DFT results

| Crystal | Space group | Theory | Energy above the ground-state hull [meV per atom] | Theoretical density [g cm⁻³] | ΔE_f with SOC [eV atom⁻¹] |
|---|---|---|---|---|---|
| IrNiO6Pd | P-31c | r²SCAN+U | 85 | 7.87 | -0.784 |